Computed values

[r2SCAN] InAsS4 in I-4, tetragonal, Ru_As center, 1 in every 5 substituted: lattice constant a = 5.777 Å, lattice constant c = 9.472 Å, mean distance from the doped site to its 4 nearest neighbours = 2.176 Å, change in volume per atom = 0.037 %
[r2SCAN] Ba3Se2Po in P-3m1, trigonal, (10-10) slab, 4.1 Å thin film: surface energy = 0.64 J/m2